Computed values

DFT (r2SCAN) gives K₂PdCl₆(1 1 1) surface (space group Fm3̄m) (11.5 Å slab) a theoretical VBM–CBM gap of 1.53 eV.
optB88-vdW gives FeRu(0 0 1) surface (space group Fd3̄m) (3.7 Å slab) (remark: not the ground state) a theoretical VBM–CBM gap of 0.00 eV.